Calculated properties

an extra Y atom in hydrogenated amorphous silicon, with 10% H, charge 0, mean over cells' lowest sites by HSE06 on r2SCAN geometries (remark: not checked against measurements; a learned potential made the glass; charge or spin leaves the guest in some cells; an electronic state is unsure; the glass settled further in some cells) -> solution energy with a gas-phase Y atom as reference -4.97 eV
the reaction Rh(acac)(cod)* → Rh(cod)* + acac* on Rh(111) precovered with 11.4 Al per nm², 1.57 nm² cell, acac: acetylacetonate, cod: 1,5-cyclooctadiene by harmonic transition-state theory on optB88-vdW//rev-vdW-DF2 (remark: the same calculation in rev-vdW-DF2 missed its lab check on clean surfaces' barriers; a bond is so stretched that an adsorbate may be little more than its pieces; the layer has a lower arrangement that the search missed; the search may have missed a lower arrangement of the layer; may be too fast, as any rise to the separated fragments isn't counted) -> log₁₀ of the forward rate constant kf (s⁻¹) at 200 °C 12.2, log₁₀ of the forward rate constant kf (s⁻¹) at 300 °C 12.3, log₁₀ of the forward rate constant kf (s⁻¹) at 400 °C 12.4
OH on S's site in free-standing monolayer SnS (puckered) by r2SCAN+rVV10 (remark: not checked against measurements) -> formation energy when neutral (from O2 gas, H2 gas and α-S) -0.74 eV
sixfold-coordinated site on the α-AlF3 (01-12) surface, ligand transfer F* + BCl3 → Cl* + BFCl2, which hands Cl to a top Al atom (originally bonded to 6 F), 1.92 nm² cell by rev-vdW-DF2//r2SCAN+rVV10 (remark: not checked against measurements) -> energy of the most stable bound configuration located relative to reactants at infinite separation -1.14 eV, ΔE_rxn from the most strongly bound state found to the separated products 0.94 eV
O/W(110) (2×1), 0.5 ML in threefold hollow sites, band of the antisymmetric C-H stretch of CH3 bonded to N (3 modes per cell) at the reacting site after the step SiMe3(NMe2) → SiMe3* + NMe2*, 1.1 nm² cell by r2SCAN+rVV10 (remark: such values missed their lab check in r2SCAN+rVV10; the product may have lower forms) -> harmonic band position averaged over modes with intensities as weights 3076 cm-1, anharmonic vibrational frequency in the Morse approximation 2936 cm-1, harmonic wavenumber ν̃ of the deuterated analogue (D instead of H) 2279 cm-1
bilayer of H-MoSTe (Te-Mo-S from the bottom) on H-MoSTe (S-Mo-Te from the bottom) midway between AbA BcB and AbA CaC stacking, sites lettered from the bottom, anions in capitals by rev-vdW-DF2 (remark: not checked against measurements; sensitive to the choice of valence shells) -> E − E(AbA BcB) 15.08 meV per unit cell, perpendicular distance between facing atomic planes of neighbouring layers 3.716 angstrom
amorphous In-Zn-O with In:Zn = 1:2, O atom (bonded to 1 In and 3 Zn; 3.17 Å from the defect) at interstitial H (charge +1; as a hydroxyl; nearest metals Zn at 2.3 Å, Zn at 2.5 Å, Zn at 2.5 Å, In at 2.6 Å and Zn at 2.7 Å) by r2SCAN (remark: such values missed their lab check; a learned potential made the glass) -> oxygen-17 quadrupolar coupling C_Q -2.38 MHz, η (EFG) 0.24
third stable intermediate on the aqueous HF pathway for Si-O bond breaking in SiF3-OSiH3 as a cluster model of SiO2, 4 further explicit waters, etchant at 1 mol/L, associative path; at this point: adduct by ωB97M-V/SMD//B3LYP-D4 -> Si-O Wiberg bond order (bond to the leaving group) 0.39, intrinsic atomic orbital partial charge on the central silicon atom 2.00 e, IAO charge q(O) of the leaving atom -0.84 e